Calculated properties

PBEsol ΔSCF on r2SCAN+rVV10 geometries predicts that a surface Ru atom (bonded to 6 Al and 4 Ru, and to O and C of the adsorbate; 0.1 Å above the adsorbate-free surface's top heavy atom; one of 2 alike) beside reacted Cr(CO)6 (split into C5CrO5 (on Al and Ru) and CO (on Al and Ru)) on clean RuAl(110) surface (coverage 1.00 per nm²) (remark: its lab check passed, but had no case like this; its calibration, in a metal, may not carry over; other products may be lower) has a BE(Ru 3d5/2) relative to the Fermi edge with single-line experimental calibration of 278.91 eV. PBEsol ΔSCF on r2SCAN+rVV10 geometries gives a surface Ru atom (bonded to 9 Ru, and to Cl and Ti of the adsorbate; 1.2 Å below the adsorbate-free surface's top heavy atom) beside intact adsorbed TiCl4 on 0.25 ML O(hcp)/Ru(0001)-(2×2) (coverage 0.99 per nm²) (remark: its lab check passed, but had no case like this; partly dissociated, with a bond stretched by over 18%; at best metastable, as a reacted form is lower; a bond of the surface opens) a BE(Ru 3d5/2) relative to the Fermi edge with single-line experimental calibration of 279.81 eV and a Ru 3d5/2 core-level shift with respect to the substrate line of -0.18 eV.